Compound	Symmetry	System	Method	Result
cubic aluminium vanadate (AlVO4)	No. 216	S_O defect, 1/16 substitution	HSE06	calculated maximum gap around the Fermi energy 3.723 eV; calculated energy separation between the highest filled and lowest empty states 3.723 eV
orthorhombic InAl2AsSb2	No. 44	-	HSE06	heat of formation -0.34 eV per atom
monoclinic SrSnGeO5	No. 15	neutral O_i defect, 32-atom supercell	HSE06	calculated maximum gap around the Fermi energy 3.995 eV; calculated energy separation between the highest filled and lowest empty states 3.995 eV
cubic Li2CdSb	No. 225	(110) face, 4.7 Å slab	r2SCAN	surface energy 0.46 J/m^2